First-principles data

RPBE//rev-vdW-DF2 run on reaction MoH2Cp2* + H* → MoHCp2* + H2* on Mo(110) (remark: only an estimate, as no saddle converged) finished: activation barrier with respect to the separately adsorbed reactants = 1.30 eV
optB88-vdW//rev-vdW-DF2 run on CHCHCCH* + O* → CHCCHC* + OH* on Ru(10-11) (remark: the same calculation in rev-vdW-DF2 missed its lab check) finished: activation barrier with respect to the separately adsorbed reactants = 1.45 eV